First-principles data

Crystal & Symmetry & System & Functional & Result & measured \\
\hline
Ba$_{2}$ZnTeO$_{6}$ & C2/m & - & r²SCAN & density 6.63 g/cm^3; energy relative to competing phases -41 meV per atom; E$_{coh}$ 4.69 eV per atom & - \\
ordered MgSn$_{0.5}$Si$_{0.5}$P$_{2}$ & I$\bar{4}$ & - & r2SCAN+rVV10 & density 2.92 g/cm^3; energy relative to competing phases 4 meV per atom; E$_{coh}$ 3.72 eV per atom & - \\
Cu6ZnFe2Sn3S12 & I-4 & - & r²SCAN & density 4.55 g/cm^3; energy relative to competing phases 20 meV per atom; E$_{coh}$ 3.80 eV per atom & - \\
GaV$_{3}$O$_{9}$ & C2/m & - & r2SCAN+U & density 3.95 g/cm^3; energy relative to competing phases 40 meV per atom & - \\
Ti$_{2}$SiAsTe$_{2}$ & P$\bar{4}$m2 & - & r2SCAN+rVV10 & density 5.98 g/cm^3; energy relative to competing phases 55 meV per atom; E$_{coh}$ 4.51 eV per atom; Fermi-level density of states 0.33 per eV per atom & - \\
BaZnCl$_{4}$ & I4$_{1}$/a & - & r2SCAN+rVV10 & density 3.48 g/cm^3; energy relative to competing phases -2 meV per atom; E$_{coh}$ 3.75 eV per atom & - \\
ordered Hg$_{0.25}$Zn$_{0.75}$Se & P$\bar{4}$3m & - & r2SCAN+rVV10 & density 6.18 g/cm^3; energy relative to competing phases 20 meV per atom; E$_{coh}$ 2.74 eV per atom & - \\
Lu11Sn10 & I4/mmm & - & r²SCAN & density 9.61 g/cm^3; energy relative to competing phases -3 meV per atom; E$_{coh}$ 4.53 eV per atom; Fermi-level density of states 0.55 per eV per atom & - \\
Fe4Al3 & I4/mmm & - & r²SCAN & density 5.67 g/cm^3; energy relative to competing phases 38 meV per atom; E$_{coh}$ 4.40 eV per atom; Fermi-level density of states 0.33 per eV per atom & - \\
MnCo$_{2}$Ga$_{4}$ & P4/mmm & - & r²SCAN & density 7.85 g/cm^3; energy relative to competing phases 31 meV per atom; E$_{coh}$ 3.62 eV per atom; Fermi-level density of states 0.34 per eV per atom & - \\
Li$_{5}$AsSe$_{4}$Br$_{2}$ & Amm2 & - & r2SCAN+rVV10 & density 3.65 g/cm^3; energy relative to competing phases 25 meV per atom; E$_{coh}$ 3.20 eV per atom & - \\
Na$_{2}$BaF$_{4}$ & Pnma & spin polarization neglected & r²SCAN & density 4.08 g/cm^3; E$_{coh}$ 4.50 eV per atom & - \\
Li$_{3}$Pd$_{4}$Cu$_{2}$ & P$\bar{3}$m1 & - & r²SCAN & density 8.00 g/cm^3; energy relative to competing phases 37 meV per atom; E$_{coh}$ 3.50 eV per atom; Fermi-level density of states 0.31 per eV per atom & - \\
Rh$_{2}$ZnH$_{2}$ & I4/mmm & - & r²SCAN & density 9.97 g/cm^3; energy relative to competing phases 72 meV per atom; E$_{coh}$ 3.51 eV per atom; Fermi-level density of states 0.32 per eV per atom & - \\
Sc$_{4}$SiSe$_{3}$ & I4/mmm & - & r²SCAN & density 4.52 g/cm^3; energy relative to competing phases 3 meV per atom; E$_{coh}$ 5.17 eV per atom; Fermi-level density of states 0.41 per eV per atom & - \\
Al$_{2}$VO$_{5}$ & Cmcm & - & r²SCAN & density 3.83 g/cm^3; energy relative to competing phases 46 meV per atom; E$_{coh}$ 6.26 eV per atom & - \\
K$_{3}$BP$_{2}$ & C2/c & - & r²SCAN & density 1.82 g/cm^3; energy relative to competing phases -103 meV per atom; E$_{coh}$ 3.14 eV per atom & K3BP2 (monoclinic): density 1.802 g/cm³ (single crystal, X-ray density) \\
Si$_{2}$S$_{3}$ & Pnma & - & r2SCAN+rVV10 & density 2.58 g/cm^3; energy relative to competing phases 261 meV per atom; E$_{coh}$ 4.19 eV per atom & - \\
BaHgO$_{2}$ & R$\bar{3}$m & - & r²SCAN & density 6.44 g/cm^3; energy relative to competing phases -171 meV per atom; E$_{coh}$ 3.82 eV per atom & - \\
SrZnIn$_{2}$Sn & I4mm & - & r²SCAN & density 6.26 g/cm^3; energy relative to competing phases 10 meV per atom; E$_{coh}$ 2.67 eV per atom; Fermi-level density of states 0.21 per eV per atom & - \\
Ti3SiC2 & P63/mmc & - & r²SCAN & density 4.51 g/cm^3; energy relative to competing phases -9 meV per atom; E$_{coh}$ 6.59 eV per atom; Fermi-level density of states 0.36 per eV per atom & density 4.51 g/cm³ \\
ScZrBi & I4/mmm & - & r2SCAN+rVV10 & density 7.97 g/cm^3; energy relative to competing phases 5 meV per atom; E$_{coh}$ 4.84 eV per atom; Fermi-level density of states 1.03 per eV per atom & - \\
Ge$_{2}$SbTe$_{4}$ & C2/m & - & r2SCAN+rVV10 & density 6.12 g/cm^3; energy relative to competing phases 87 meV per atom; E$_{coh}$ 3.00 eV per atom; Fermi-level density of states 0.36 per eV per atom & Ge2SbTe4 (amorphous): density 5.9 g/cm³ (film, X-ray reflectometry) \\
orthorhombic Cr$_{2}$Mo$_{3}$O$_{12}$ & - & - & r2SCAN+U & density 3.55 g/cm^3; energy relative to competing phases -21 meV per atom & - \\